DFT results

According to r²SCAN+rVV10//rev-vdW-DF2, the reaction Mo((CH3)3CN)2(N(CH3)2)2* → Mo(CH3C(CH2)(CH3)N)((CH3)3CN)(N(CH3)2)2* + H* on Mo(321) precovered with 1.8 (CH3)3CN per nm² (simulation cell of 1.67 nm² in the surface plane) (remark: the same calculation in rev-vdW-DF2 missed its lab check on clean surfaces' barriers) has a transition-state level on the energy profile, with the gas-phase reactant as zero of -3.85 eV and a transition-state destabilisation relative to the clean surface, both energies referenced to the gas (positive = less stable) of 0.88 eV.
At the rev-vdW-DF2 level, HCOOH* → HCOO* + H* on acac-precovered Ir(211) (1.6 acac/nm²) (1.82 nm² cell, acac: acetylacetonate) (remark: this method missed its lab check on clean surfaces' barriers; the layer has a lower arrangement that the search missed; counts from the reactant's rearranged layer; the top may be too high, as its layer is in a higher form than the reactant's; the search may have missed a lower arrangement of the layer; any barrier to entering the layer is left out) shows a transition-state level on the energy profile, with the gas-phase reactant as zero of -0.68 eV.
According to r²SCAN+rVV10//rev-vdW-DF2, the elementary step CH3CH2OH* ⟶ CH2CH2OH* + H* on a Rh(111) surface precovered with hexafluoroacetylacetonate at 1.3 nm⁻² (1.57 nm² cell, hfac: hexafluoroacetylacetonate) (remark: the same calculation in rev-vdW-DF2 missed its lab check on clean surfaces' barriers; any barrier to entering the layer is left out; the slab's lower magnetic state isn't used) has a transition-state level on the energy profile, with the gas-phase reactant as zero of -0.78 eV.
At the optB88-vdW//rev-vdW-DF2 level, Zn(C2H5)2* dissociation into Zn(C2H5)* and C2H5* on F-precovered Ru(0001) (11.8 F/nm²) (simulation cell of 1.02 nm² in the surface plane) (remark: the same calculation in rev-vdW-DF2 missed its lab check on clean surfaces' barriers; only an estimate, as no saddle converged; a reactant or product has no intact minimum) shows a transition-state level on the energy profile, with the gas-phase reactant as zero of -2.11 eV.